Computed values

Calculations on the band of the O-H stretch of weakly hydrogen-bonded OH bonded to Si (one mode per cell) at the reacting site before the step O-H* + GaMe3 → O-GaMe2* + CH4 on SiO₂(101) (α-cristobalite, 4.9 single silanols/nm²) (cell area 1.6 nm²) with r²SCAN+rVV10 (remark: such values missed their lab check in r2SCAN+rVV10; rough for a hydrogen-bonded group) yield an anharmonic frequency (Morse estimate) of 3500 cm-1.

With r²SCAN+rVV10, we obtain for the band of the N-H stretch of weakly hydrogen-bonded NH bonded to two Si (one mode per cell) at the reacting site after the step N-H* + MoF6 → N-MoF5* + HF on β-Si₃N₄(0001) covered with NH₂ (6.0 nm⁻²) and NH (6.0 nm⁻²) (cell area 1.5 nm²) (remark: such values missed their lab check in r2SCAN+rVV10; the product may have lower forms; rough for a hydrogen-bonded group) an anharmonic frequency (Morse estimate) of 3288 cm-1.

With r²SCAN+rVV10, we obtain for the band of the O-H stretch of hydrogen-bonded OH bonded to two Al and Hf (2 modes per cell) at the reacting site after the step O-H* + Hf(MeCp)2Me(OMe) → O-Hf(MeCp)2(OMe)* + CH4 on hydroxyl-terminated α-Al₂O₃(0001) (15.3 μ-OH/nm²) (cell area 1.4 nm²) (remark: such values missed their lab check in r2SCAN+rVV10; the product may have lower forms; rough for a hydrogen-bonded group) an anharmonic frequency (Morse estimate) of 3232 cm-1.